[MACE-MPA-0 (machine-learned potential)] Hg₂MgSe₅Zn₂ (I4̄m2): elastic stiffness coefficient c44 = 24.79 GPa, Poisson's ratio from the Hill-averaged bulk and shear moduli = 0.335, longitudinal wave speed c_L in a polycrystal = 3.455 km/s, isotropic aggregate V_S = 1.722 km/s, θ_D from elastic constants = 191.4 K